clean RuAl(110), surface Ru atom (bonded to 6 Al and 4 Ru, and to O and Si of the adsorbate; 0.2 Å above the adsorbate-free surface's top heavy atom) beside reacted Si(OEt)4 (split into C6H15O3Si (on Al and Ru) and C2H5O (on Al and Ru)), coverage = 1.00/nm2 | PBEsol ΔSCF on r2SCAN+rVV10 geometries (remark: its lab check passed, but had no case like this; its calibration, in a metal, may not carry over; other products may be lower) | Ru 3d5/2 binding energy (referenced to the Fermi level, calibrated to one measured line) 278.99 eV
beta-ZrF₄ (100), reaction Zr(CF3COO)2* + F* + CF3COOH(g) → Zr(CF3COO)3* + HF(g) at a top Zr atom (originally bonded to 6 F), 1.54 nm² supercell | HSE06-D3(BJ)//r2SCAN+rVV10 (remark: not checked against measurements) | reaction energy of ligand uptake -0.14 eV